Calculated properties

r²SCAN+U predicts that MgCo2O3 (space group No. 12) has a ρ of 5.49 g/cm3 and a formation energy with respect to competing phases of 3 meV/atom. r²SCAN+U+rVV10 predicts that Fe2VO4 (space group No. 74) has a ρ of 5.04 g/cm3 and a formation energy with respect to competing phases of 9 meV/atom.